{"formula": "monoclinic ZrO2 (P21/c)", "case": "epitaxially strained to the (101) plane of the polar phase at -2% biaxial strain, in its own lowest-energy orientation", "xc": "r2SCAN+rVV10", "remark": "the monoclinic phase is strongly distorted", "⟨Z*⟩ of Zr [e]": 5.38, "⟨Z*⟩ of O [e]": -2.69}